When Cu2Bi2SrO4Te2 in I4/mmm, no. 139 is calculated with r2SCAN+rVV10, the L* value is 42, the a* coordinate in CIELAB color space is -3, the CIELAB yellow-blue coordinate b* is -18 and the chroma in the CIE L*a*b* colour space is 18.
When NpUAc2N6 in Fm-3m, no. 225 is calculated with DFT-r2SCAN, the effective density of states at the valence band edge at room temperature is 2.6e+19 cm⁻³, the VB1–VB2 splitting in the spin channel of the VBM is 0.00 eV and the splitting between the highest spin-up and highest spin-down valence states is 0.16 eV.